Compound, System, Method, Remark, Result
"thermal ALD of Ni2Si on Ni-terminated δ-Ni2Si(100) (axes b < a < c) from Ni(tmeda)Cl2, then SiH4, then H2", "doses: 10 Pa for 2 s then 100 Pa for 10 s then 100 Pa for 10 s, with 5 s purges, tmeda: tetramethylethylenediamine", a mean-field microkinetic model on optB88-vdW//rev-vdW-DF2 (worse than guessing on published processes), "this model missed its lab check; growth from the precursor alone may be false; the model has no sink for the precursor's carbon, so any that stays limits growth; some by-products' volatility is assumed; saturation is unsure, as dense layers rebuild the surface; unlimited, CVD-like growth from an endless supply of gas, off the film's composition, with solid C favoured; the amount may depend on the film's assumed reach", net Ni deposition per ALD cycle at 400 °C 45 atoms/nm²; net Si deposition per ALD cycle at 400 °C 90 atoms/nm²
"thermal atomic layer deposition of NiSi from Ni(CO)4, followed by SiCl4 and then H2, on the mixed Ni/Si-terminated NiSi(111) surface", "doses: 10 Pa for 2 s then 100 Pa for 10 s then 100 Pa for 10 s, with 5 s purges", a mean-field microkinetic model on optB88-vdW//rev-vdW-DF2 (worse than guessing on published processes), "this model missed its lab check; growth from the precursor alone may be false; the model has no sink for the precursor's carbon, so any that stays limits growth; no growth of NiSi, with solid C favoured; that may be false, as this functional puts deposition too far uphill; not yet steady", net Ni deposition per ALD cycle at 200 °C 0.012 atoms/nm²; net Si deposition per ALD cycle at 200 °C 0.00 atoms/nm²
Ni(CH2CHCH2)2/SiH2I2 thermal ALD of NiSi2 (Ni(CH2CHCH2)2 dosed first) on Si-terminated NiSi2(111), "doses: 10 Pa for 2 s then 100 Pa for 10 s, with 5 s purges", a mean-field microkinetic model on RPBE//rev-vdW-DF2 (worse than guessing on published processes), "this model missed its lab check; growth from the precursor alone may be false; the model has no sink for the precursor's carbon, so any that stays limits growth; saturation is unsure, as dense layers rebuild the surface; unlimited, CVD-like growth from an endless supply of gas, off the film's composition", net Ni deposition per ALD cycle at 400 °C 1200 atoms/nm²; net Si deposition per ALD cycle at 400 °C 0.00 atoms/nm²